Simulation summary

Q: What does r²SCAN give for Ag$_2$Zn$_7$Al$_2$ [C2/m]?
A: The density is 6.97 g/cm³.

Q: What does r²SCAN give for Rh$_2$FeAl [Fm$\bar{3}$m]?
A: The density is 8.99 g/cm³.

Q: What does r²SCAN give for EuCu$_2$Sb$_2$ [P4/nmm]?
A: The density is 7.95 g/cm³.

Task: estimate the r²SCAN result for Mg$_4$RhPt$_2$Au [R$\bar{3}$m] (remark: elastically unstable).
Answer: density 10.4 g/cm³

Task: estimate the r²SCAN result for AuSbF6 [Fm-3m].
Answer: density 4.31 g/cm³

Task: estimate the r²SCAN result for ScMg$_4$ [R$\bar{3}$m] (remark: elastically unstable).
Answer: density 2.03 g/cm³

Task: estimate the r²SCAN result for CsC$_2$AsH$_6$Se$_2$ [C2/c] (remark: elastically unstable).
Answer: density 2.96 g/cm³

Task: estimate the r²SCAN result for Fe$_2$NiGe$_2$ [Pmma].
Answer: density 7.96 g/cm³

Task: estimate the r²SCAN result for SrYBS$_4$ [P2$_1$/m].
Answer: density 3.57 g/cm³

Q: What does r²SCAN+U give for SrCaFeSnO6 [F-43m]?
A: The density is 5.43 g/cm³.

Task: estimate the r²SCAN+rVV10 result for Mn(C$_4$H$_4$N$_2$)$_2$(SeCN)$_2$ [C2/m].
Answer: density 2.10 g/cm³

Q: What does r²SCAN give for Sr$_2$Mg$_4$AlSn$_3$ [P$\bar{4}$m2]?
A: The density is 4.01 g/cm³.